Calculated properties

formula; case; theory; remark; segregation energy to the free surface, referenced to a substitutional solute in bulk Cu, without solute migration to another surface site after cleavage (negative favours segregation) [eV]
fcc Cu Σ9 (114)[1-10] symmetrical tilt grain boundary with Ag impurity; 1 solute atom per 1.08 nm²; r2SCAN; not checked against measurements; -0.64